Simulation summary

Formula	Symmetry	Case	Method	Remark	Result
Ag2TiTeO6	R3	holes	r2SCAN + SOC	The undoped crystal's own electrons and holes change the coefficient by 10 μV/K or more up to 10¹⁸ per cm³ at 900 K, and the second set's often at heavier doping and lower temperature too. Those values hang on the gap, and on giving electrons and holes the same relaxation time. r2SCAN usually makes a gap too narrow. HSE06 gives these bands a gap of 2.41 eV	thermopower at 300 K for a doping level of 1e+18 cm⁻³ 774 μV/K; thermopower at 300 K for a doping level of 1e+19 cm⁻³ 575 μV/K; thermopower at 300 K for a doping level of 1e+20 cm⁻³ 377 μV/K; thermopower at 300 K for a doping level of 1e+21 cm⁻³ 183 μV/K
CoSeO3·H2O	P21/c	-	r2SCAN+U+rVV10 and HSE06	-	frequency of the strongest IR mode 625 cm⁻¹; IR intensity of the most intense mode 757 km/mol; total IR intensity 5161 km/mol; highest LO frequency of the IR-active modes 3612 cm⁻¹